compound & space group & system & method & result \\
\hline
Ag1 Cd2 In2 Na1 S6 & Pm & 1/1 superlattice & HSE06 & ρ$_{calc}$ 4.181 g/cm³; mean distance to the closest neighbouring atom 2.491 angstrom; a 6.009 angstrom; cell parameter along the b axis 4.101 angstrom; c-axis lattice parameter 12.53 angstrom; lattice angle β of the conventional cell 90.02 degrees \\
U2AsPS2 & P4/nmm & 1 + 1 superlattice & PBEsol & ρ$_{calc}$ 9.691 g/cm³; mean distance to the closest neighbouring atom 2.697 angstrom; a 3.759 angstrom; c-axis lattice parameter 15.67 angstrom; average distance from As to its 8 nearest neighbors 2.829 angstrom; average distance from P to its 8 nearest neighbors 2.767 angstrom \\
Cd2 Cs2 P1 Sb1 & P4mm & - & r2SCAN & ρ$_{calc}$ 5.327 g/cm³; mean distance to the closest neighbouring atom 3.119 angstrom; a 4.756 angstrom; c-axis lattice parameter 8.867 angstrom; average distance from Sb to its 4 nearest neighbors 2.940 angstrom \\
ZrRu2SiGe & P4/mmm & 1 + 1 superlattice & r2SCAN & ρ$_{calc}$ 8.156 g/cm³; mean distance to the closest neighbouring atom 2.507 angstrom; a 4.115 angstrom; c-axis lattice parameter 9.476 angstrom; average distance from Si to its 5 nearest neighbors 2.346 angstrom; average distance from Ge to its 5 nearest neighbors 2.401 angstrom \\